Calculated properties

| Formula | Symmetry | Case | Theory | Remark | Result |
|---|---|---|---|---|---|
| TaSi2(10-12) slab with one Mo atom substituted at the Ta site 3.3 Å below its Si-terminated surface | - | - | RPBE on rescaled rev-vdW-DF2 geometries | the same calculation in rev-vdW-DF2 missed its lab check on pure metals | substitution energy of Mo for Ta relative to bulk Mo and bulk Ta 0.12 eV; segregation energy relative to the equivalent site 4.2 Å below the surface (negative if this site is favored) -0.04 eV |
| HfMo2 | Fd-3m | - | TASK | not checked against measurements | G/A (ballistic) across (001) 0.611 ×10¹⁵ S/m²; G/A (ballistic) across (110) 0.618 ×10¹⁵ S/m²; G/A (ballistic) across (111) 0.603 ×10¹⁵ S/m²; direction-averaged specific Sharvin conductance 0.616 ×10¹⁵ S/m² |
| splitting of surface-bound SiCl3OC(CH3)(CHC(CH3)(O)) into surface-bound acac and SiCl3 fragments on the CoSi2(111) slab terminated by silicon | - | acac: acetylacetonate | optB88-vdW//rev-vdW-DF2 | the same calculation in rev-vdW-DF2 missed its lab check; DFT didn't follow the whole path | apparent activation energy relative to the gas-phase reactant 0.07 eV |
| Si substituting for Co at the coincidence interface of B20 CoSi(001) with Ti(0001) | - | antisite coverage of one per 1.15 nm², surface unit cells matched 6:15, relative rotation 0°, 3.4% and -0.5% strain on Ti | r2SCAN | not checked against measurements; an idealized interface, with no sites tried inside the Ti; the partner has distorted; a lower, rearranged form isn't counted; may not be fully relaxed; the host has moments that may be an artifact; the interface was relaxed in a higher electronic state | minimum segregation energy over all sites, relative to a substitutional site in bulk CoSi (negative if bound) -2.18 eV |
| aqueous conversion of [MoO2(C3H4O3)(OH)(H2O)]⁻ (octahedral, singlet, ligand bound by 1 alcohol O and 1 carboxyl O) to [MoO2(C3H4O3)(OH)]⁻ (trigonal bipyramidal, singlet, ligand bound by 1 alcohol O and 1 carboxyl O) | - | balanced by liquid water; ligand, in any protonation state: L-lactate | ωB97M-V/SMD//B3LYP-D4 with 12 explicit outer waters and a learned potential's vibrations | not checked against measurements; unsure by about 10 kJ/mol | ΔG° at 25 °C 12.0 kJ mol⁻¹ |
| Σ41 (540)[001] symmetric tilt grain boundary in fcc Cu | - | - | PBEsol | the same calculation in r2SCAN missed its lab check; a lower structure may exist; may depend on the cell's size | interfacial energy of the grain boundary 0.610 J m⁻² |
| a-Al2O3 with a surface OH coverage of 7.2 per nm² | - | reaction Mo(CO)6 → Mo(CO)5* + CO at a full inhibitor layer of bis(dimethylamino)dimethylsilane (bound by SiMe2(NMe2)2 + H* → SiC4H12N* + C2H7N; 1.8 per nm²), supercell area 1.11 nm², p_gas = 10 Pa | transition-state theory on ωB97M-V//r2SCAN+rVV10 | not checked against measurements; one patch of a glass that a learned potential made; the slab has a lower form; with estimated vibrations | log10 of the net rate per site in s⁻¹ at 150 °C, for this reaction in the absence of competing ones -12.4; log10 of the net rate per site in s⁻¹ at 250 °C, for this reaction in the absence of competing ones -10.2; log10 of the net rate per site in s⁻¹ at 350 °C, for this reaction in the absence of competing ones -8.7 |
| gas-phase reaction SiCl(OH)3 → Si(OH)3 + Cl | - | - | CCSD(T)//PBE0-D3(BJ) | - | bond dissociation enthalpy, ΔH_298 491.7 kJ mol⁻¹ |
| V_O with added H near the a-SiO2/a-InGaZnO4 interface (model 2) | - | 5.7 Å into the a-SiO2 from interface 1 | HSE06 | one site in one model; the passivant doesn't stay bonded at the defect; binding against interstitial H probably comes from the glass's unlike sites, not an attraction; its depth differs with its charge; not checked against measurements | E_B, positive when bound, relative to interstitial H 5.0 Å deep in amorphous SiO2, E_F at the centre of the amorphous InGaZnO4 gap 0.64 eV |
| in-layer Mo_int in 2H-MoS2 (free-standing monolayer, ε_xx = ε_yy = +4%) | - | - | rev-vdW-DF2 | not checked against measurements | binding energy of the free neutral atom to the sheet (positive if bound) 3.93 eV |
| P-doped silica glass (PSG, atomic P/Si = 1/8, Si32P4O74 supercell) | - | one HCl molecule, at the saddle point of the hop through one cell's limiting aperture, a ring window of 8 Si and 8 O atoms, centered 1.66 Å from the closest atom of the undeformed glass, nearest contact H–O 1.91 Å | r2SCAN+rVV10 | the glass is a bond-switching model; for the intact gas, which may also react with the glass | highest harmonic frequency of the guest (host atoms fixed) 2580 cm^-1; 2nd highest harmonic normal-mode frequency of the gas species with the glass network fixed 620 cm^-1; 3rd highest harmonic frequency of the guest (host atoms fixed) 570 cm^-1; 4th highest harmonic vibrational wavenumber of the guest in the rigid glass 260 cm^-1; 5th highest harmonic vibrational wavenumber of the guest in the rigid glass 150 cm^-1 |
| monoclinic zirconia | P21/c | Ta_Zr center | HSE06 | - | shortest Ta–O bond length, q = +1 1.94 Å; displacement of Ta from the lattice site in charge state +1 0.02 Å; shortest Ta–O bond length, q = 0 2.02 Å; displacement of Ta from the lattice site in charge state 0 0.03 Å; shortest Ta–O bond length, q = -1 2.10 Å; displacement of Ta from the lattice site in charge state -1 0.07 Å |